[DFT-r2SCAN] Zr2Ni6Cu (space group C2/m): bulk modulus = 190 GPa